DFT results

crystal; symmetry; theory; remark; strongest infrared line [cm⁻¹]
tetragonal TiMoCo2Ge2; P-4m2; r²SCAN+rVV10; with a line 81% as strong at 298 cm⁻¹; 288